Computed values

| Formula | System | Method | Remark | Result |
|---|---|---|---|---|
| B substitutional at the Sn site of freestanding single-layer 1T-SnS<sub>2</sub> | - | HSE06 | such sites, shapes and spins missed their lab check | total spin magnetisation (q = +2) 1 Bohr magnetons; d<sub>NN</sub>(B–S), q = +2 1.91 Å; Bader partial charge on the B atom, cell charge +2 1.59 e; total spin magnetisation (q = +1) 0.0 Bohr magnetons; d<sub>NN</sub>(B–S), q = +1 1.91 Å; Bader partial charge on the B atom, cell charge +1 1.56 e |
| O interstitial near the amorphous SiO<sub>2</sub>/amorphous InGaZnO<sub>4</sub> interface | 3.2 Å into the amorphous InGaZnO4 from interface 2, bonded to 2 In + 1 O at charge +1, bonded to 3 In + 1 Zn at charge -2 | HSE06 | one site in one model | M<sub>tot</sub> (spin) for charge state -2 0.00 Bohr magnetons; closest-neighbor bond length of the O atom, to In, charge state -2 2.085 Å; intrinsic atomic orbital charge, O atom, q = -2 -0.94 e |
| N vacancy with added O near the interface of SiO2 on the polar faces of GaN | 1.3 Å deep in GaN, interface 1, Ga-face (0001) GaN/SiO<sub>2</sub> | HSE06 | one site in one model | M<sub>tot</sub> (spin) for charge state -1 0.00 Bohr magnetons; closest-neighbor bond length of the O atom, to Ga, charge state -1 1.916 Å; intrinsic atomic orbital charge, O atom, q = -1 -0.73 e |
| a Si dangling bond (backed by three C) with added F near the interface of SiO2 on 4H-SiC(11-20) | 0.8 Å into the 4H-SiC from interface 2 | HSE06 | one site in one model | M<sub>tot</sub> (spin) for charge state 0 0.00 Bohr magnetons; closest-neighbor bond length of the F atom, to Si, charge state 0 1.596 Å; intrinsic atomic orbital charge, F atom, q = 0 -0.52 e |